The reaction C4H10O3P* + H2O → BuPO3H2 + OH* at a full inhibitor layer of butylphosphonic acid (bound by BuPO3H2 → PC4H10O3* + H*; 3.8 per nm²) on bare C54-phase TiSi$_{2}$(001) (1.57 nm² surface unit cell, gas-phase pressure of 10 Pa) was studied in transition-state theory on r²SCAN+rVV10 (remark: this method missed its lab check on layers' densities and losses; the saddle may be that of another motion; the slab has a lower form), where its log10 of the back-reaction rate constant in s⁻¹ at 250 °C equals 12.3 and its log10 of the reactive uptake coefficient at 250 °C equals -23.1.

The reaction Ru(acac)2(CO)2 → Ru(acac)2(CO)* + CO (Ru(acac)2(CO)2 = bis(acetylacetonato)dicarbonylruthenium) on amorphous Si3N4 with 4.3 NH2 and 4.3 NH per nm² (2.33 nm² cell, gas at 10 Pa) was studied in transition-state theory on rev-vdW-DF2//r²SCAN+rVV10 (remark: this method missed its lab check on sticking probabilities; its edge-sharing tetrahedra may be unusually reactive; one patch of a glass that a learned potential made; the saddle may be that of another motion; the slab has a lower form; with estimated vibrations), where its lg(r$_{net}$ / s⁻¹) per site, competing pathways excluded, T = 150 °C equals -19.2, its lg(r$_{net}$ / s⁻¹) per site, competing pathways excluded, T = 250 °C equals -16.5, its lg(r$_{net}$ / s⁻¹) per site, competing pathways excluded, T = 350 °C equals -14.6 and its lg(r$_{net}$ / s⁻¹) per site, competing pathways excluded, T = 450 °C equals -13.2.

The reaction HfCl4 → HfCl3* + Cl* at a full inhibitor layer of 1-hexene (bound by BuCHCH2 → C6H11* + ½ H2; 4.4 per nm²), less one molecule per cell, on bare ruthenium(0001) (1.57 nm² surface unit cell, gas-phase pressure of 10 Pa) was studied in transition-state theory on rev-vdW-DF2//r²SCAN+rVV10 (remark: not checked against measurements; from a constrained structure, not a true saddle; the inhibitors move aside, over an unknown barrier; the product can fall back, so it assumes a further step that takes 1 s; the top may be a constrained point on the way into the layer; with estimated vibrations), where its lg(r$_{net}$ / s⁻¹) per site, competing pathways excluded, T = 150 °C equals -3.1, its lg(r$_{net}$ / s⁻¹) per site, competing pathways excluded, T = 250 °C equals -5.0 and its lg(r$_{net}$ / s⁻¹) per site, competing pathways excluded, T = 350 °C equals -6.3.

Within ωB97M-V//r²SCAN+rVV10, the reaction MoOCl4 → MoOCl4(Cl)* (in which the surface's Si-Cl bond parts, with what it took from the surface in brackets) on Cl-terminated α-cristobalite SiO$_{2}$(101) (4.9 Cl/nm²) (1.63 nm² surface unit cell) (remark: r2SCAN+rVV10 missed its lab check on barriers) is found to have an energy barrier with respect to the adsorbed state of 1.69 eV and an apparent barrier (transition state vs. separated reactants) of 1.15 eV.

Tricarbonyl(2,3-dimethylbutadiene)ruthenium adsorbed on Si(110) covered by a monolayer of hydrogen (one atom bound to each uppermost Si) (1.25 nm² surface unit cell) was studied in transition-state theory on optB88-vdW//r²SCAN+rVV10 (remark: not checked against measurements), where its log10 k$_{des}$ (k$_{des}$ in s⁻¹) for desorption of the intact molecule at 150 °C equals 11.5 and its log10 k$_{des}$ (k$_{des}$ in s⁻¹) for desorption of the intact molecule at 250 °C equals 12.7.

The reaction Hf(NMe2)4 → HfC8H24N4(H)* (in which the surface's O-H bond parts, with what it took from the surface in brackets; Hf(NMe2)4 = tetrakis(dimethylamido)hafnium) at a full inhibitor layer of 1,2-ethanedithiol (bound by ethanedithiol + OH* → C2H5S2* + H2O; 3.3 per nm²), less one molecule per cell, on a-HfO$_{2}$ (6.7 OH/nm²) (1.19 nm² surface unit cell, gas-phase pressure of 10 Pa) was studied in transition-state theory on r²SCAN+rVV10 (remark: not checked against measurements; from a constrained structure, not a true saddle; one patch of a glass that a learned potential made; the product can fall back, so it assumes a further step that takes 1 s; with estimated vibrations), where its lg(r$_{net}$ / s⁻¹) per site, competing pathways excluded, T = 150 °C equals -2.2, its lg(r$_{net}$ / s⁻¹) per site, competing pathways excluded, T = 250 °C equals -5.7 and its lg(r$_{net}$ / s⁻¹) per site, competing pathways excluded, T = 350 °C equals -8.2.

Within r²SCAN+rVV10, the reaction [C2H6N]* + MoO2Br2 → Br* + [C2H6N]MoO2Br* at a full inhibitor layer of bis(dimethylamino)dimethylsilane (bound by SiMe2(NMe2)2 → SiC4H12N* + C2H6N*; 1.3 per nm²) on bare tungsten(110) (1.48 nm² surface unit cell) is found to have an interatomic distance between the reacting molybdenum and nitrogen atoms at the transition state of 3.14 Å, an interatomic distance between the reacting molybdenum and bromine atoms at the transition state of 3.51 Å and an interatomic distance between the reacting bromine and tungsten atoms at the transition state of 2.61 Å.

The reaction Mo(MeCp)(CO)2(NO) → Mo(CO)2(NO)* + MeCp* (Mo(MeCp)(CO)2(NO) = dicarbonyl(methylcyclopentadienyl)(nitrosyl)molybdenum) on amorphous MoO$_{3}$ surface bearing 4.1 OH groups per square nanometer, a model of the native oxide on Mo metal (1.46 nm² surface unit cell, gas-phase pressure of 10 Pa) was studied in transition-state theory on optB88-vdW//r²SCAN+rVV10 (remark: r2SCAN+rVV10 missed its lab check on sticking probabilities; a lower path may exist; a structure isn't fully relaxed; one patch of a glass that a learned potential made; other bonds change too; the saddle may be that of another motion; with estimated vibrations), where its lg(r$_{net}$ / s⁻¹) per site, competing pathways excluded, T = 150 °C equals -15.5, its lg(r$_{net}$ / s⁻¹) per site, competing pathways excluded, T = 250 °C equals -12.9, its lg(r$_{net}$ / s⁻¹) per site, competing pathways excluded, T = 350 °C equals -11.2 and its lg(r$_{net}$ / s⁻¹) per site, competing pathways excluded, T = 450 °C equals -10.1.

Within transition-state theory on r²SCAN+rVV10, the reaction Ru(chd)(CO)2* + H2 → Ru(chd)(CO)2(H2) (which leaves the surface) on hydroxylated monoclinic ZrO2(-111), with 4.5 bridging OH per nm², carrying the product of Ru(chd)(CO)3 → Ru(chd)(CO)2* + CO (1.33 nm² cell, gas at 10 Pa) (remark: not checked against measurements) is found to have a log10 k in s⁻¹ for the product desorption step at 250 °C of 11.8 and a log10 of the reactive uptake coefficient at 250 °C of -7.9.

The reaction C4H12NSi* + H2 → C4H13NSi + H* at a full inhibitor layer of bis(dimethylamino)dimethylsilane (bound by SiMe2(NMe2)2 + H* → SiC4H12N* + C2H7N; 2.8 per nm²) on wurtzite CoO(0001) with 5.7 bridging OH per nm² (a model of cobalt's native oxide) (1.40 nm² cell, gas at 10 Pa) was studied in transition-state theory on rev-vdW-DF2//r²SCAN+rVV10 (remark: r2SCAN+rVV10 missed its lab check on layers' densities and losses; a higher saddle may lie on the way; this method nearly closes the oxide's gap; with estimated vibrations), where its log10[k(250 °C)/s⁻¹] for the adsorbed precursor state reacting equals -11.2.

Tris(methylcyclopentadienyl)yttrium adsorbed on a full inhibitor layer of aniline (bound by aniline → C6H6N* + ½ H2; 4.5 per nm²) on bare TiN(100) surface (1.78 nm² surface unit cell) was studied in transition-state theory on optB88-vdW//r²SCAN+rVV10 (remark: not checked against measurements; with estimated vibrations), where its log10 k$_{des}$ (k$_{des}$ in s⁻¹) for desorption of the intact molecule at 150 °C equals 10.5, its log10 k$_{des}$ (k$_{des}$ in s⁻¹) for desorption of the intact molecule at 250 °C equals 12.0 and its log10 k$_{des}$ (k$_{des}$ in s⁻¹) for desorption of the intact molecule at 350 °C equals 13.0.

The reaction O-H* + MoO2(acac)2 → O-MoO2(acac)* + Hacac (MoO2(acac)2 = bis(acetylacetonato)dioxomolybdenum) at a full inhibitor layer of acetylacetone (enol) (bound by Hacac + OH* → C5H7O2* + H2O; 3.6 per nm²), less one molecule per cell, on amorphous Al2O3 with 7.2 OH per nm² (1.11 nm² cell, gas at 10 Pa) was studied in transition-state theory on ωB97M-V//r²SCAN+rVV10 (remark: not checked against measurements; crowded by its periodic images; from a constrained structure, not a true saddle; one patch of a glass that a learned potential made; the inhibitors move aside, over an unknown barrier; the slab has a lower form; the top may be a constrained point on the way into the layer; with estimated vibrations), where its Arrhenius activation energy for reaction from the adsorbed state (250 °C) equals 1.06 eV and its log10[k(250 °C)/s⁻¹] for the adsorbed precursor state reacting equals -0.2.

MoO2Cl2 adsorbed on a full inhibitor layer of aniline (bound by aniline → C6H6N* + ½ H2; 3.9 per nm²) on distorted bare cubic TaN(100) surface (1.54 nm² surface unit cell) was studied in r²SCAN+rVV10 (remark: not checked against measurements; its electronic state is in doubt; the adsorbed precursor is ionized, so this holds only at about one per cell; the ideal slab's distortion is peculiar to this cell), where its adsorption energy for molecular (undissociated) adsorption, negative if favourable equals -1.49 eV.

The reaction HfCp(NMe2)3 → Hf(NMe2)3* + C5H5* (HfCp(NMe2)3 = (cyclopentadienyl)tris(dimethylamido)hafnium) on bare TiC(100) surface (1.21 nm² surface unit cell, gas-phase pressure of 10 Pa) was studied in transition-state theory on rev-vdW-DF2//r²SCAN+rVV10 (remark: this method missed its lab check on sticking probabilities; a higher saddle may lie on the way; a structure isn't fully relaxed; the product can fall back, so it assumes a further step that takes 1 s; the saddle covers only part of the step; with estimated vibrations), where its lg(r$_{net}$ / s⁻¹) per site, competing pathways excluded, T = 150 °C equals -11.8, its lg(r$_{net}$ / s⁻¹) per site, competing pathways excluded, T = 250 °C equals -13.4, its lg(r$_{net}$ / s⁻¹) per site, competing pathways excluded, T = 350 °C equals -14.4 and its lg(r$_{net}$ / s⁻¹) per site, competing pathways excluded, T = 450 °C equals -15.1.

The reaction MoCl5 → MoCl4* + Cl* on bare CoSi2(111), ending in a Si-Co-Si trilayer (1.10 nm² cell, gas at 10 Pa) was studied in transition-state theory on rev-vdW-DF2//r²SCAN+rVV10 (remark: this method missed its lab check on sticking probabilities; a lower, reacted state exists), where its Arrhenius activation energy for reaction from the adsorbed state (250 °C) equals 0.06 eV, its log10[k(250 °C)/s⁻¹] for the adsorbed precursor state reacting equals 11.9, its log10 of the back-reaction rate constant in s⁻¹ at 250 °C equals 10.0 and its log10 of the gross forward rate per site in s⁻¹ at 250 °C, not corrected for the reverse reaction equals 4.1.

Within optB88-vdW//r²SCAN+rVV10, the reaction [C2H3O2]* + Ru(PhEt)(Et-chd) → [C2H3O2]Ru(PhEt)* + Et-chd (Ru(PhEt)(Et-chd) = (1-ethyl-1,4-cyclohexadiene)(ethylbenzene)ruthenium) at a full inhibitor layer of acetic acid (bound by AcOH → C2H3O2* + ½ H2; 6.7 per nm²) on bare copper(111) (1.48 nm² surface unit cell) (remark: not checked against measurements; from a constrained structure, not a true saddle; the true top may be higher) is found to have an apparent barrier (transition state vs. separated reactants) of 1.17 eV and an energy barrier with respect to the adsorbed state of 1.94 eV.

Within r²SCAN+rVV10, the reaction Mo(CO)6 → Mo(CO)5* + CO* on clean (010) surface of orthorhombic NiSi (Pnma, b < a and b < c) (1.13 nm² surface unit cell) (remark: not checked against measurements; the slab has a lower form) is found to have a ΔE$_{rxn}$ (separated reactants → adsorbed products) of -2.14 eV.

Within HSE06-D3(BJ)//r²SCAN+rVV10, the reaction Ge-H* + RuO4 → Ge-(RuO4·H)* on Si0.5Ge0.5(100)-(2×1), with one H on each dimer atom (1.22 nm² cell) (remark: r2SCAN+rVV10 missed its lab check on barriers; one random arrangement of the alloy) is found to have an apparent barrier (transition state vs. separated reactants) of -0.35 eV.

HfCl4 adsorbed on a full inhibitor layer of butylphosphonic acid (bound by BuPO3H2 + OH* → PC4H10O3* + H2O; 1.4 per nm²), less one molecule per cell, on amorphous WO$_{3}$ with an OH density of 4.1 nm⁻², as a model of native W oxide (1.46 nm² surface unit cell, gas-phase pressure of 10 Pa) was studied in transition-state theory on optB88-vdW//r²SCAN+rVV10 (remark: not checked against measurements; one patch of a glass that a learned potential made; with estimated vibrations), where its log10 θ$_{mol}$,eq (fractional, non-reactive) at 250 °C equals -2.3.

The reaction MoCl5 → MoCl4* + Cl* at a full inhibitor layer of octylphosphonic acid (bound by OctPO3H2 → PC8H18O3* + ½ H2; 5.9 per nm²) on bare molybdenum(110) (1.54 nm² surface unit cell) was studied in rev-vdW-DF2//r²SCAN+rVV10 (remark: not checked against measurements; from a constrained structure, not a true saddle; the adsorbed precursor is ionized, so this holds only at about one per cell), where its energy barrier with respect to the adsorbed state equals 8.41 eV.